Calculations on F at the Σ3 symmetric tilt boundary with (111) boundary plane and [1-10] tilt axis in fcc Cu (lowest-energy site, one solute atom per 0.66 nm²) with r²SCAN yield a distance from the F solute to the nearest Cu atom of 2.28 Å, a net atomic charge of the F solute (Bader) of -0.75 e and a F solute Voronoi volume of 11.7 Å^3.